crystal & space group & functional & result \\
\hline
tetragonal Th₂AlH₄ (thorium aluminum hydride) & #140 & DFT-r2SCAN & elastic constant (C11) 185 GPa; elastic constant (C12) 60.3 GPa; elastic constant (C13) 50.2 GPa; elastic constant (C33) 222 GPa; elastic constant (C44) 67.4 GPa; elastic constant (C66) 67.0 GPa \\
hexagonal CrSSe & #186 & r2SCAN+rVV10 & electron mass (in the ab plane) 1.5 m_e; electron mass (along c) 8.1 m_e \\
Sr2Au2Zn3 & C2/m & DFT-r2SCAN & plasma frequency 4.62 eV; rms Fermi velocity 6.24 ×10⁵ m/s; resistivity times mean free path 15.9 ×10⁻¹⁶ Ω m²; lowest plasma frequency 3.54 eV; highest plasma frequency 5.37 eV; resistivity times mean free path along best axis 12.7 ×10⁻¹⁶ Ω m² \\
tetragonal Au₂InTe (gold indium telluride) & #123 & DFT-r2SCAN & states at the Fermi level 0.37 per eV per atom \\